First-principles data

When BaSr$_{3}$Zr$_{4}$O$_{12}$ (P$\bar{4}$2m, tetragonal) is calculated with TASK, the mean electron effective mass is 0.66 m_e.

We ran DFT (PBEsol) on Ag$_{3}$BiGa$_{2}$Se$_{6}$ (I$\bar{4}$, tetragonal) and found that its mean electron effective mass is 0.59 m_e.